Compound, System, Theory, Remark, "O-vacancy filling reaction energy vs. ½F2 (q_empty = 0, q_filled = +1, EF at CBM, favorable below zero) [eV]", "O-vacancy filling reaction energy vs. ½F2 (q_empty = +2, q_filled = +1, EF at CBM, favorable below zero) [eV]"
O-site F dopant in a-InGaZnO4, "at an O site originally bonded to In at 2.06 Å, Zn at 2.16 Å, In at 2.21 Å, In at 2.24 Å", DD-PBE0, a learned potential made the glass; not checked against measurements; one site in one model, -3.72, -5.56